First-principles data

| Crystal | Functional | Remark | Result |
|---|---|---|---|
| interstitial molecular O2 in amorphous In-Ga-Zn-O with In:Ga:Zn of 3:1:1 | HSE06 (relaxed in HSE06) | a learned potential made the glass; not checked against measurements, and a related check on crystals missed | σ[ε(0/-2)] across void-adjacent sites 0.17 eV; σ[ε(0/-1)] across void-adjacent sites 0.27 eV; σ[ε(-1/-2)] across void-adjacent sites 0.18 eV |
| an interstitial O2 molecule in amorphous In-Zn oxide (In:Zn = 1:1) | HISS | a learned potential made the glass; not checked against measurements, and a related check on crystals missed; the sites that gave a value needn't be typical | σ[ε(0/-1)] across void-adjacent sites 0.43 eV |
| (O2)_i in a-InGaO (In:Ga = 1:1) | HSE06 (relaxed in HSE06) | a learned potential made the glass; not checked against measurements, and a related check on crystals missed | σ[ε(0/-2)] across void-adjacent sites 0.25 eV; σ[ε(0/-1)] across void-adjacent sites 0.28 eV; σ[ε(-1/-2)] across void-adjacent sites 0.41 eV |
| an interstitial O2 molecule in amorphous InGaZnO4 of low density (5.53 g/cm³) | HSE06 (relaxed in HSE06) | a learned potential made the glass; not checked against measurements, and a related check on crystals missed | σ[ε(0/-2)] across void-adjacent sites 0.27 eV; σ[ε(0/-1)] across void-adjacent sites 0.40 eV; σ[ε(-1/-2)] across void-adjacent sites 0.26 eV |
| (O2)_i in a-InGaO (In:Ga = 1:2) | DD-PBE0 | a learned potential made the glass; not checked against measurements, and a related check on crystals missed | σ[ε(0/-2)] across void-adjacent sites 0.21 eV; σ[ε(0/-1)] across void-adjacent sites 0.35 eV; σ[ε(-1/-2)] across void-adjacent sites 0.18 eV |
| (O2)_i in a-InZnO (In:Zn = 1:5) | HISS | a learned potential made the glass; not checked against measurements, and a related check on crystals missed; the sites that gave a value needn't be typical | σ[ε(0/-2)] across void-adjacent sites 0.32 eV; σ[ε(0/-1)] across void-adjacent sites 0.37 eV |
| an interstitial O2 molecule in amorphous In-Ga-Zn oxide (In:Ga:Zn = 5:1:3) | DFT-HSE06 | a learned potential made the glass; not checked against measurements, and a related check on crystals missed | σ[ε(0/-1)] across void-adjacent sites 0.33 eV; σ[ε(-1/-2)] across void-adjacent sites 0.30 eV |